Calculated properties

crystal	system	functional	remark	log10 of the ZPE-corrected forward rate constant in s⁻¹ at 125 °C	log10 of the ZPE-corrected forward rate constant in s⁻¹ at 400 °C
near-interface V_O, SiO2 on the polar faces of GaN	6.1 Å into the amorphous SiO2 from interface 1, the Ga face, (0001), of GaN against SiO2, total charge +1, reaction: Si-H-Si → Si-Si + H on a nearby anion	HISS + transition-state theory with a kT/h prefactor	one path at one site in one model; more than one step, with one saddle converged; not checked against measurements	-14.8	-3.2